Simulation summary

We ran r2SCAN+rVV10 on the bismuth niobate (010)/niobium pentoxide (100) interface and found that its interface separation energy is 0.876 J/m2, its shortest nearest-neighbour distance across the interface is 2.14 Å and its interface dipole Δ is -2.52 eV.

When Pnma Cr3C(010) on P21/c La2Si2O7(001) is calculated with r2SCAN+rVV10 (remark: this method failed a lab check: work of separation), the interface separation energy is 1.92 J/m2.